DFT results

HSEsol predicts that a sheet of ZnSn3O4 (remark: doubtful) has an ionization potential (IP) of 3.71 eV.

DFT (PBEsol) predicts that the (110) surface plane of Zn2SeTe (space group I-42d) (thickness t = 18.6 Å) has an ionization potential (IP) of 5.38 eV.

rev-vdW-DF2 gives a sheet of ZrTeSe4 (space group C2/m) (1-layer slab) an ionization potential (IP) of 5.78 eV.

r2SCAN meta-GGA gives a S atom occupying a Br lattice site (SBr) (next to 1 Ca and 2 Pb) in a sheet of Ca2PbBr6 (1/18 substitution) an ionization potential (IP) of 6.87 eV.

HSE12s predicts that the (11-20) surface plane of ZnIn4P4S (space group R3m) (thickness t = 8.2 Å) has an ionization potential (IP) of 5.73 eV.

v2-sregTM predicts that a sheet of TiSn2S6 (space group P-31m) (2 ML) has an ionization potential (IP) of 6.95 eV.

HSE06 hybrid DFT predicts that the (100) surface of CsCuS (space group Cmcm) (10.5 Å film) has an ionization potential (IP) of 2.89 eV.

PBEsol+D3(BJ) gives the (100) surface plane of BaSe2S (space group P-421m) (thickness t = 7.1 Å) an ionization potential (IP) of 5.11 eV.

HSE06 hybrid DFT predicts that the (001) surface plane of alpha-cristobalite GeO2 (space group P41212) (thickness t = 5.4 Å) has an ionization potential (IP) of 9.22 eV.

HISS gives the (11-20) surface plane of NaGeP (space group P63mc) (thickness t = 3.6 Å) an ionization potential (IP) of 4.19 eV.

HSE06 hybrid DFT gives a (110) film of BaPdS2 (~11 Å thick, outermost Ba replaced by Sr) an ionization potential (IP) of 4.61 eV.

HSEsol gives a sheet of HfZr2S6 (space group P-31m) (3 ML) an ionization potential (IP) of 7.03 eV.

r2SCAN+D3(BJ) gives a sheet of Sn4PtS5Se5 (space group Cm) (1 layer) (remark: doubtful) an ionization potential (IP) of 6.24 eV.

LAK predicts that the (10-10) surface plane of Pb4Cd2Se5Te (space group P-3m1) (thickness t = 3.7 Å) has an ionization potential (IP) of 5.03 eV.

DFT (PBEsol) predicts that the (100) surface plane of Ag3PTe4 (space group Pmn21) (thickness t = 8.7 Å) has an ionization potential (IP) of 4.64 eV.

r2SCAN+rVV10 predicts that the (110) surface plane of Pb4SSe2Te (space group P4/mmm) (thickness t = 9.2 Å) has an ionization potential (IP) of 4.37 eV.